Q: What does MACE-MPA-0 (machine-learned potential) give for Al6NP4As (space group P3m1) (remark: without LO-TO splitting)?
A: The top optical phonon is 680 cm-1.

Q: What does PET-OMat-S (machine-learned potential) give for Zr3Pd2Si4 (space group C2/m) (remark: without LO-TO splitting)?
A: The top optical phonon is 425 cm-1.

Q: What does PET-MAD-S 1.6+D3(BJ) (machine-learned potential) give for Cs2CuAuC4 (space group P4/mmm) (remark: without LO-TO splitting)?
A: The top optical phonon is 1979 cm-1.

Q: What does PBEsol give for Mg7Pb (space group P-6m2) (remark: without LO-TO splitting)?
A: The top optical phonon is 246 cm-1.

Task: estimate the PET-OMat-S (machine-learned potential) result for MoGa6 (space group Fm-3m) (remark: without LO-TO splitting).
Answer: top optical phonon 242 cm-1

Task: estimate the HSE06 result for ZnMgS2 (space group #115) (+0.75% equibiaxial strain in (001)) (remark: without LO-TO splitting).
Answer: top optical phonon 348 cm-1

Q: What does PET-MAD-S 1.6 (machine-learned potential) give for AuAg12Sb3 (space group #42) (remark: without LO-TO splitting)?
A: The top optical phonon is 143 cm-1.

Q: What does LDA give for BiTlKH (space group #156) (remark: without LO-TO splitting)?
A: The top optical phonon is 1254 cm-1.

Q: What does PET-MAD-S 1.6 (machine-learned potential) give for Au3Cu2Ge (space group #65) (remark: doubtful: it relaxed to a cell whose proportions differ from the given one's by over 8%; without LO-TO splitting)?
A: The top optical phonon is 161 cm-1.

Q: What does PBEsol give for ZnSiSbP (space group #24) (remark: without LO-TO splitting)?
A: The top optical phonon is 422 cm-1.

Q: What does MACE-MPA-0 (machine-learned potential) give for RuMoGe (space group #187) (remark: without LO-TO splitting)?
A: The top optical phonon is 247 cm-1.

Task: estimate the HSE06 result for Pt3Ta (space group #225) (remark: without LO-TO splitting).
Answer: top optical phonon 160 cm-1